Simulation summary

the reaction NH2* → NH* + H* on Rh(211) by optB88-vdW//rev-vdW-DF2 (remark: the same calculation in rev-vdW-DF2 missed its lab check) => ETS − EIS, with the adsorbed reactant as initial state 1.35 eV
H adsorbed on clean AlN(10-10), coverage 6.5 nm⁻², in-plane supercell area: 0.93 nm2 by r²SCAN+rVV10 => avg. Bader partial charge, added H on 1 Al -0.77 e, mean H-Al bond length for added H bonded to 1 Al 1.596 Å